Calculated properties

The reaction Mo(MeCp)(CO)2(NO) → Mo(MeCp)(CO)(NO)* + CO (Mo(MeCp)(CO)2(NO) = dicarbonyl(methylcyclopentadienyl)(nitrosyl)molybdenum) on non-crystalline SiO$_2$ with 4.1 surface OH groups per square nanometer (1.45 nm² supercell) was studied in ωB97M-V//r²SCAN+rVV10 (remark: r2SCAN+rVV10 missed its lab check on barriers; a lower path may exist; one patch of a glass that a learned potential made; the slab has a lower form), where its E$_a$ from the adsorbed state equals 1.85 eV and its saddle-point energy relative to the isolated reactants equals 0.51 eV.

Within HSE06-D3(BJ)//r²SCAN+rVV10 with a ωB97M-V cluster correction, the etch step (*Si)2(*SiBr)SiBr + Br2(g) → (*Si)2SiBr2 + *SiBr2 (Br2 breaking the Si-Si dimer bond) on Si(100)-(2×1), with one Br on each dimer atom (1.18 nm² cell) (remark: r2SCAN+rVV10 missed its lab check on barriers; a lower path may exist) is found to have an intrinsic activation energy (relative to the adsorbed reactant) of 1.18 eV, a ΔE$_{TS}$ (relative to the separated reactants) of 0.96 eV and an overall energy barrier (largest energy rise from any state to any later state) of 1.18 eV.

The reaction Ge2H6(g) → GeH3* + GeH3* (dissociative adsorption) at the two atoms of one dimer (bare Ge and bare Ge) on otherwise hydrogen-terminated Ge(001) 2x1 surface (2.56 nm² surface cell) was studied in r²SCAN+rVV10 (remark: this method missed its lab check on barriers), where its activation barrier from the adsorbed state equals 0.92 eV, its energy of the transition state above the separated reactants equals 0.38 eV and its overall activation energy, largest rise from any state to a later one equals 0.92 eV.

The reaction Ge-H* + PH3 → Ge-PH2* + H2 on H-covered Si$_{0.5}$Ge$_{0.5}$(100)-(2×1) in which both atoms of every dimer carry one H each (1.22 nm² supercell) was studied in rev-vdW-DF2//r²SCAN+rVV10 (remark: r2SCAN+rVV10 missed its lab check on barriers; one random arrangement of the alloy), where its E$_a$ from the adsorbed state equals 1.95 eV and its saddle-point energy relative to the isolated reactants equals 1.73 eV.

The reaction O-H* + MoCl5 → O-MoCl4* + HCl at a full inhibitor layer of aniline (bound by aniline + OH* → C6H6N* + H2O; 4.5 per nm²) on amorphous Al2O3 with 7.2 OH per nm² (1.11 nm² cell) was studied in HSE06-D3(BJ)//r²SCAN+rVV10 (remark: not checked against measurements; from a constrained structure, not a true saddle; its electronic state is in doubt; one patch of a glass that a learned potential made; the slab has a lower form), where its E$_a$ from the adsorbed state equals 3.77 eV.

Within optB88-vdW//r²SCAN+rVV10, the reaction HfCp(NMe2)3 → Hf(C5H5)(NMe2)2* + NMe2* (opening one of the surface's Si-N bonds; HfCp(NMe2)3 = (cyclopentadienyl)tris(dimethylamido)hafnium) on amorphous Si$_3$N$_4$ surface with 4.3 F atoms and 4.3 NH groups per nm² (1.16 nm² supercell) (remark: r2SCAN+rVV10 missed its lab check on barriers; a higher saddle may lie on the way; crowded by its periodic images; its edge-sharing tetrahedra may be unusually reactive; one patch of a glass that a learned potential made; the adsorbed molecule has a nearly broken bond; the saddle covers only part of the step; the slab has a lower form) is found to have an E$_a$ from the adsorbed state of 0.22 eV.

The reaction Ru(dmbd)(CO)3 → Ru(dmbd)(CO)2* + CO* (dissociative adsorption; dmbd = 2,3-dimethylbutadiene) on bare Al(111) (1.10 nm² cell) was studied in rev-vdW-DF2//r²SCAN+rVV10 (remark: r2SCAN+rVV10 missed its lab check on barriers; a higher saddle may lie on the way), where its activation barrier from the adsorbed state equals 0.50 eV, its energy of the transition state above the separated reactants equals 0.06 eV, its reverse barrier equals 0.55 eV and its overall activation energy, largest rise from any state to a later one equals 0.50 eV.

Within rev-vdW-DF2//r²SCAN+rVV10, the reaction Cl* + H* → HCl(g) (recombinative desorption) at the two atoms of one dimer (Si-Cl and Si-H) on H-terminated Si(001)-(2×1) apart from the reaction site, with one subsurface Sn atom directly below the reaction site (2.36 nm² surface cell) (remark: r2SCAN+rVV10 missed its lab check on barriers; no saddle was found) is found to have an activation barrier of 2.71 eV.